* the gas-phase dissociation Si(O)H(OH) → Si(O)H + OH: CCSD(T)//ωB97X-D3(BJ) (remark: not checked against measurements) bond dissociation energy at 0 K 5.43 eV
* the gas-phase dissociation SnMe3(SiH3) → SnMe3 + SiH3: r2SCAN-D4//ωB97X-D3(BJ) (remark: not checked against measurements) bond dissociation energy at 0 K 2.66 eV
* gas-phase dissociation RuEt(CO) → Ru(CO) + C2H5: PBE0-D3(BJ)//ωB97X-D3(BJ) (remark: not checked against measurements) bond dissociation energy at 0 K 2.38 eV
* F atom loss from gaseous WOF4 to form WOF3: ωB97M-V//ωB97X-D3(BJ) (remark: not checked against measurements) bond dissociation energy at 0 K 5.47 eV